Computed values

Calculations on a fluorine–magnesium defect pair (F_C–Mg_Si) in 4H-carborundum (No. 186) (4H polytype, charge +1, Cs symmetry, atom: the defect's Mg, with 3 C and 1 F as neighbours) with r2SCAN (remark: may depend on the cell's size and k-points) yield an ωE (stiffest axis, all other atoms clamped) of 427 cm^-1, a middle principal Einstein frequency of the atom with the rest of the lattice held fixed of 406 cm^-1 and an Einstein wavenumber along the softest principal axis (all other atoms fixed) of 315 cm^-1. Calculations on interstitial Mo in rhombohedral LaAlO3 (R-3c) with r2SCAN with HSE06 band edges (remark: a lower state may be missing; a charge may not be stable; a further charge may be stable) yield a lowest stable charge state q of -2 e. With PW6B95-D3(BJ)//ωB97X-D3(BJ), we obtain for the ligand-exchange pathway from Ti(CH3)I3 + Al(CH3)3 to Ti(CH3)2I2 + Al(CH3)2I in the gas phase (remark: not checked against measurements; the saddle lies below the separated products; a lower saddle may exist) an activation enthalpy at 298 K relative to the separated reactants on the singlet surface of -17.5 kJ/mol. Calculations on the first intermediate in the aqueous cleavage of the Si-N bond of SiCl(OH)2-NHSiH3 (a cluster model of nitride with leftover Cl) by F⁻ with NH4⁺ (3 further explicit waters, etchant at 1 mol/L, its parts already together, associative path; at this point: adduct) with ωB97M-V/SMD//B3LYP-D4 yield a Si–N(leaving group) Wiberg bond index of 0.74, an IAO-derived charge of the silicon center of 1.80 e, an IAO charge q(N) of the leaving atom of -1.19 e and a Wiberg bond order of the new Si–F bond of 0.49. Calculations on Sn-doped InN (P63mc, 6.25% of In sites substituted, 2.0×10²¹ cm⁻³) (without spin-orbit coupling, periodic arrangement of neutral dopant atoms, undoped bulk r2SCAN cell dimensions) with r2SCAN (remark: the same calculation in HSE06 missed its lab check) yield a c-axis optical effective mass of the undoped host at the same electron density in the rigid-band approximation of 0.549 m_e and an optical mass tensor component normal to c for undoped host bands rigidly filled to the same electron density of 0.590 m_e. Calculations on the band of the bend of CH bonded to two C and Hf (mixed with the skeletal bend at CH bonded to two C and Hf; the 6th highest in wavenumber of 6 such; 4 modes per cell) at the reacting site after the step HfCp(NMe2)3 → Hf(C5H5)(NMe2)2* + NMe2* on clean p(2×2)-reconstructed Si(100) surface with asymmetric dimers (1.2 nm² per periodic cell) with r2SCAN+rVV10 (remark: the product may have lower forms) yield a ν̃_harm of the band's lowest-wavenumber component of 805 cm^-1, a highest harmonic frequency in the band of 853 cm^-1, a harmonic infrared absorption frequency for surface-normal polarisation of 830 cm^-1 and a harmonic IR band position for light polarized parallel to the surface of 840 cm^-1. Calculations on gaseous RhCp(CO)(SMe2) (name: carbonyl(cyclopentadienyl)(dimethyl sulfide)rhodium) with G0W0@ωB97X-D3(BJ)//ωB97X-D3(BJ) (remark: not checked against measurements) yield a binding energy of occupied level 13 counted down from the HOMO, degenerate levels counted once of 14.6 eV, a binding energy of occupied level 14 counted down from the HOMO, degenerate levels counted once of 14.8 eV, a binding energy of occupied level 15 counted down from the HOMO, degenerate levels counted once of 15.1 eV, a binding energy of occupied level 16 counted down from the HOMO, degenerate levels counted once of 15.7 eV, a binding energy of occupied level 17 counted down from the HOMO, degenerate levels counted once of 15.8 eV and a binding energy of occupied level 18 counted down from the HOMO, degenerate levels counted once of 17.3 eV. Calculations on a tin–copper defect pair (Sn_Si–Cu_i) in quartz (silicon(IV) oxide) (No. 154) (charge +2, spin 1/2, about C1 symmetry, nucleus: O with 2 Si at 1.68 Å and 1 Cu at 1.91 Å, 1.91 Å from the atom with the most spin) with PBEsol on HSE06 geometries yield an isotropic hyperfine parameter a for ¹⁷O of -25.2 MHz, a ¹⁷O dipolar hyperfine coupling T (A∥ = a_iso + 2T) of -12.2 MHz, a ¹⁷O nuclear quadrupole coupling e²Qq/h of 5.38 MHz and a Voronoi spin population of the atom of 0.068 electrons. With rev-vdW-DF2, we obtain for the reaction Ru(acac)2(CO)2* + O* → Ru(acac)(CO)2* + CH3C(O)2CHC(CH3)O* on Ru(10-15) precovered with 5.9 O per nm² (1.69 nm² cell, acac: acetylacetonate) (remark: the barrier may be too high, as the path starts above the reactants' lowest state; the saddle has no imaginary mode on a rigid slab; the layer rearranges into a higher form than its reference, and a lower one may exist; the search may have missed a lower arrangement of the layer; DFT didn't follow the whole path) a Ru–O distance in the transition state, breaking bond of 2.25 Å, a transition-state C–O distance for the bond being formed of 2.82 Å, a net QTAIM charge on the adsorbate in the transition state of -1.80 e and a ZPE correction to the forward barrier of -0.07 eV. With transition-state theory on RPBE//r2SCAN+rVV10, we obtain for the reaction In(CH3)2* → InCH3* + CH3* (decomposition of an adsorbed fragment; the group's CH3 moves to a surface In atom that is three or more bonds from its site, and its In atom bonds to a surface N atom that is two bonds from its site) at two bonded surface atoms (In-H and N-In(CH3)2) on otherwise clean InN(10-10) (1.61 nm² cell) (remark: r2SCAN+rVV10 missed its lab check on barriers; the surface rearranged as it relaxed) a log k (base 10, s⁻¹) relative to the beginning of the reaction pathway, T = 400 °C of 10.5, a log k (base 10, s⁻¹) relative to the beginning of the reaction pathway, T = 550 °C of 10.8 and a log k (base 10, s⁻¹) relative to the beginning of the reaction pathway, T = 700 °C of 11.0. Calculations on the SiClCH3–TiSi2(131) adsorption system (Strukturbericht C54 substrate, Si/Ti termination, Miller indices in the a < b < c setting) with r2SCAN+rVV10//rev-vdW-DF2 (remark: the same calculation in rev-vdW-DF2 missed its lab check) yield a formation energy ΔEf with respect to gaseous CH4, SiH4, HCl and H2 of -1.80 eV. Calculations on interstitial C near SiO2 on the (0001) and (000-1) faces of 4H-SiC (2.1 Å into the amorphous SiO2 from interface 1, the Si face, (0001), of 4H-SiC against SiO2, bonded to 1 O at charge +2, bonded to 1 H + 1 O + 1 Si at charge -1) with HISS (remark: one site in one model; one charge is only metastable; the defect moves or rebonds away from this site; the same calculation in HSE06 missed its lab check) yield a 0/-1 CTL referenced to the 4H-SiC VBM of 4.11 eV. Calculations on wurtzite AlN with Ca on 8.33% of the cation sites and Zr on 8.33% of the cation sites ((0001) film at -3% biaxial strain, one quasi-random Al40Ca4Zr4N48 cell, lowest unconstrained path found for polarization reversal in 48 formula units) with r2SCAN+rVV10 yield a V‡ per cation site of 21.82 Å3, a saddle-point c/a ratio of 1.674 and a theoretical Eg (at the transition state) of 2.31 eV. With ωB97M-V/C-PCM//B3LYP-D4, we obtain for the aqueous cleavage of the Si-Si bond of Si(OH)3-SiH2PH2 (a cluster model of phosphorus-doped silicon) by F⁻ (3 further explicit waters, etchant at 1 mol/L, associative path) (remark: this method missed its lab check; the change with temperature is unreliable) a per-bond log10 TST rate (rate in s⁻¹) for 1 M etchant at T = 80 °C of 6.3. Calculations on a C atom (bonded to 3 H and C; one of 2 alike) of intact adsorbed iPrOH on pristine Cu(111) (coverage 1.14 × 10¹⁴ cm⁻²) with r2SCAN ΔSCF on r2SCAN+rVV10 geometries (remark: not checked against measurements; the hole is probably overscreened in this small cell) yield a core-level C 1s binding-energy shift (relative to C bonded to 3 H and C in gaseous iPrOH, a mean over 2 such atoms, after adding the adsorbate-free surface's work function) of -0.92 eV and a final-state (screening) part of the C 1s shift (relative to C bonded to 3 H and C in gaseous iPrOH, a mean over 2 such atoms, after adding the adsorbate-free surface's work function) of -1.96 eV. Calculations on the reaction MoCp2Cl2* + Si* → MoCp2Cl* + SiCl* on Mo(110) precovered with 11.4 Si per nm² (slab cell with a surface area of 1.75 nm²) with RPBE//rev-vdW-DF2 (remark: the surface itself rearranges) yield a transition-state energy relative to the separately adsorbed reactants of 0.32 eV.